We ran harmonic transition-state theory on r²SCAN+rVV10//rev-vdW-DF2 on the bond-breaking step that turns adsorbed HCN into adsorbed CN plus hydrogen adatom on Al/Sc-terminated Al3Sc(111) (remark: the same calculation in rev-vdW-DF2 missed its lab check on barriers; the surface itself rearranges) and found that its log10 of the reverse rate coefficient in s⁻¹ per surface site at 300 °C, for unit coverages of the reacting species is 2.3.

When TiCl4 adsorbed on a full inhibitor layer of acetic acid (bound by AcOH + NH2* → C2H3O2* + NH3; 4.3 per nm²) on a-Si3N4 surface bearing 4.3 NH2 groups and 4.3 NH groups per nm² (1.16 nm² cell) is calculated with transition-state theory on optB88-vdW//r²SCAN+rVV10 (remark: not checked against measurements; one patch of a glass that a learned potential made; the slab has a lower form; with estimated vibrations), the Arrhenius activation energy for molecular desorption (250 °C) is 1.07 eV, the log10 of the rate coefficient for molecular desorption in s⁻¹ at 150 °C is 4.8, the log10 of the rate coefficient for molecular desorption in s⁻¹ at 250 °C is 7.3 and the log10 of the rate coefficient for molecular desorption in s⁻¹ at 350 °C is 8.9.

We ran r²SCAN-D4//rev-vdW-DF2 on solid Sn(OCH2tBu)2 (molecules joined by long bonds, space group P1, 2 formula units per primitive cell) (remark: the same calculation in rev-vdW-DF2 missed its lab check on differences between like compounds; the molecule's bonding changes as it leaves the crystal) and found that its static-lattice sublimation energy is 168.0 kJ/mol, its molar sublimation enthalpy Δ_subH_m(298 K) is 164.1 kJ/mol and its ΔE_disp (D4 part of the static sublimation energy) is 58.2 kJ/mol.

We ran DFT-HSE06 on a Ta-on-Hf substitution in ferroelectric orthorhombic hafnia (net spin 0 μB at charge -3 and 1 μB at charge -4) (remark: such energies were too low in their lab check) and found that its vertical optical ionization energy, electron to the conduction band, initial charge state -4 is 1.77 eV and its vertical photoluminescence energy for hole capture at charge -4 is 4.31 eV.

We ran scalar-relativistic PBE0 on an isolated pair of neutral Mn and Pt atoms (lowest electronic state found, relative to the separate atoms) (remark: not checked against measurements) and found that its two-body interaction energy at 0.7 Å separation is 725.4 eV, its two-body interaction energy at 0.8 Å separation is 411.8 eV and its two-body interaction energy at 0.9 Å separation is 242.0 eV.

We ran DFT-r2SCAN on an O atom (neighbours Ga at 1.83 Å (which has 4 O), Ga at 1.87 Å (4 O), In at 2.16 Å (5 O); 2.41 Å from the defect) at an O vacancy (charge +2; the missing O was bonded to 3 In and 1 Ga; nearest metals In at 2.2 Å, In at 2.3 Å, Ga at 2.3 Å, In at 2.7 Å and In at 3.4 Å) in amorphous InGaZnO4 quenched at 270 K/ps (remark: not checked against measurements; a learned potential made the glass; the structure isn't a minimum in HSE06; without the cell's charged background, about 0.2 eV higher per unit of positive charge; with the core hole its sign may differ) and found that its initial-state chemical shift of the O 1s binding energy from its mean in the defect-free film is 1.21 eV and its O 1s binding energy shift in the initial-state approximation, relative to the same atom without the defect is 0.86 eV.

When the aqueous conversion of [Hf(C6H5O7)(OH)3]²⁻ (distorted octahedral, singlet, ligand bound by 1 alcohol OH and 2 carboxyl O, protonated at coordinated alcohol O) to [Hf(C6H5O7)(OH)3(H2O)]²⁻ (octahedral, singlet, ligand bound by 1 alcohol O and 1 carboxyl O, protonated at carboxyl O) (balanced by liquid water; ligand, in any protonation state: citrate) is calculated with r²SCAN-D4/SMD//B3LYP-D4 with no outer waters (remark: not checked against measurements), the standard free energy change ΔG° at 25 °C is 25.3 kJ/mol.

We ran RPBE on Cr at a substitutional site in hcp cobalt (remark: this method missed its lab check) and found that its P_min, lowest principal value of the elastic dipole tensor P_ij (P > 0 for expansion) is -0.8 eV, its intermediate eigenvalue of the elastic dipole tensor (positive for lattice expansion) is 1.2 eV and its highest principal component of the elastic dipole tensor, P_max (positive for expansion of the host) is 1.2 eV.

When a Hf atom (in C12H29HfO4; bonded to 4 O, and to 2 O of the surface) of reacted Hf(OiPr)4 (turned into C12H29HfO4 (with H from the slab, on O)) on α-cristobalite SiO2(101) with 4.9 Q³ silanols/nm² (coverage 0.61 per nm²) is calculated with r²SCAN+rVV10 (remark: other products may be lower), the shortest Hf–O bond is 1.92 Å, the largest bonded Hf–O distance is 2.31 Å, the closest Hf–O contact distance to the surface is 2.06 Å, the d_max(Hf–O_surf) is 2.46 Å and the z − z(top heavy atom of the adsorbate-free surface) is 1.5 Å.

When TaCl5 + Zn(C2H5)2 → Ta(C2H5)Cl4 + Zn(C2H5)Cl (gas-phase ligand exchange) is calculated with PBE0-D3(BJ)//ωB97X-D3(BJ) (remark: not checked against measurements), the reaction enthalpy ΔH_r (298 K) is -43.2 kJ/mol.

When the reaction BHOH* → BOH* + H* on Mo(321) is calculated with harmonic transition-state theory on rev-vdW-DF2 (remark: this method missed its lab check on barriers), the log10 k_fwd (s⁻¹) at 200 °C is 11.9, the log10 k_fwd (s⁻¹) at 300 °C is 12.1, the log10 k_fwd (s⁻¹) at 400 °C is 12.3 and the log10 of the reverse rate coefficient in s⁻¹ per surface site at 300 °C, for unit coverages of the reacting species is 9.0.

We ran DFT-PBEsol on ZrO2:(Ba,W) in the polar Pca2₁ phase, on 6.25% and 6.25% of cation sites respectively (stress-free, one quasi-random Zr28Ba2W2O64 cell) (remark: not checked against measurements) and found that its a-axis lattice parameter is 5.312 Å, its cell parameter b is 5.106 Å and its lattice constant c is 5.131 Å.

We ran transition-state theory on r²SCAN+rVV10 on the reaction RuCp2 → Ru(C5H5)* + C5H5* (dissociative adsorption) on Pt(111), with a quarter layer of O in fcc hollows (2×2) (1.07 nm² cell) (remark: this method missed its lab check on barriers; a lower path may exist; its electronic state is in doubt) and found that its log10 of the surface reaction rate constant in s⁻¹, starting from the adsorbed state, at 100 °C is 5.6, its log10 of the surface reaction rate constant in s⁻¹, starting from the adsorbed state, at 200 °C is 7.1, its log10 of the surface reaction rate constant in s⁻¹, starting from the adsorbed state, at 300 °C is 8.0 and its log10 of the surface reaction rate constant in s⁻¹, starting from the adsorbed state, at 400 °C is 8.7.

We ran r²SCAN on r²SCAN+rVV10 geometries on a surface Cu atom (bonded to H and 9 Cu, and to Al of the adsorbate; 0.1 Å above the adsorbate-free surface's top heavy atom) beside intact adsorbed AlHMe2 on clean Cu(111) surface (coverage 1.14 per nm²) and found that its atoms-in-molecules (AIM) charge on Cu in the ground state is -0.09 e and its Bader atomic charge q(Cu) in the core-hole final state, hole charge counted is 0.45 e.

We ran harmonic transition-state theory on r²SCAN+rVV10//rev-vdW-DF2 on the dissociation of adsorbed HCOOH into adsorbed HCOO and H on Ru(10-15) (remark: the same calculation in rev-vdW-DF2 missed its lab check on barriers) and found that its log10 k_fwd (s⁻¹) at 200 °C is 9.5, its log10 k_fwd (s⁻¹) at 300 °C is 10.3, its log10 k_fwd (s⁻¹) at 400 °C is 10.9, its log10 of the reverse rate coefficient in s⁻¹ per surface site at 300 °C, for unit coverages of the reacting species is -2.3 and its log10 of the reaction probability per gas-surface collision at 300 °C is 0.0.

When the gas-phase dissociative ionization e⁻ + Mg(NMe2)2 → Mg(NMe2)⁺ + NMe2 + 2 e⁻ is calculated with PBE0-D3(BJ)//ωB97X-D3(BJ) (remark: not checked against measurements; a ground state's spin is unsure), the thermodynamic threshold energy at 0 K is 9.41 eV.